compound  system  method  remark  E<sub>removal</sub> (easiest site found, any ligands from the surface) [eV]
H-capped Si(100)-(2×1) dimer surface, one H per dimer atom, after F substitution of 5.1 H per square nanometre  removal of one surface atom as SiF4(g), 1.18 nm² slab cell  RPBE//r²SCAN+rVV10  not checked against measurements; an upper bound  3.61